{"compound": "VNb₂N₃", "space_group": "Cm", "method": "PBE", "length of lattice vector a [Å]": 7.531, "length of lattice vector b [Å]": 2.907, "c lattice constant [Å]": 5.743, "mass per unit volume [g/cm³]": 7.542, "⟨d_NN⟩ [Å]": 2.150, "lattice angle β of the conventional cell [deg]": 102.5}
{"compound": "Ti₂PbSrO₆", "space_group": "P4/mmm", "system": "+2.4% (001) biaxial strain", "method": "PBE", "length of lattice vector a [Å]": 4.045, "c lattice constant [Å]": 7.780, "mass per unit volume [g/cm³]": 6.346, "⟨d_NN⟩ [Å]": 2.146, "shortest center-to-vertex distance in the Ti coordination polyhedron [Å]": 1.935, "first-shell Ti bond distance (max.) [Å]": 2.023}